According to ωB97M-V without VV10//ωB97X-D3(BJ), gaseous YCl2(NCO) (name: dichloro(isocyanato)yttrium) (remark: not checked against measurements) has an isotropic static electronic polarizability of 13.0 Å^3.
At the ωB97M-V without VV10//ωB97X-D3(BJ) level, gaseous GeH3(OMe) (name: methoxygermane) (remark: not checked against measurements) shows an isotropic static electronic polarizability of 7.38 Å^3.
At the ωB97M-V without VV10//ωB97X-D3(BJ) level, gaseous AsHCl2 (name: dichloroarsine) (remark: not checked against measurements) shows an isotropic static electronic polarizability of 9.06 Å^3.
At the ωB97M-V without VV10//ωB97X-D3(BJ) level, gaseous [InBr3]2 (name: indium tribromide dimer) (remark: not checked against measurements) shows an isotropic static electronic polarizability of 29.7 Å^3.
According to ωB97M-V without VV10//ωB97X-D3(BJ), gaseous RhCl(NH2) (name: amidochlororhodium) (remark: not checked against measurements; a ground state's spin is unsure) has an isotropic static electronic polarizability of 9.33 Å^3.
At the ωB97M-V without VV10//ωB97X-D3(BJ) level, gaseous Te(SiH3) (name: (silyl)tellurium) (remark: not checked against measurements) shows an isotropic static electronic polarizability of 10.5 Å^3.
At the ωB97M-V without VV10//ωB97X-D3(BJ) level, gaseous InH(OMe) (name: hydrido(methoxo)indium) (remark: not checked against measurements) shows an isotropic static electronic polarizability of 9.50 Å^3.
At the ωB97M-V without VV10//ωB97X-D3(BJ) level, gaseous TiBr4 (name: titanium tetrabromide) (remark: not checked against measurements) shows an isotropic static electronic polarizability of 18.6 Å^3.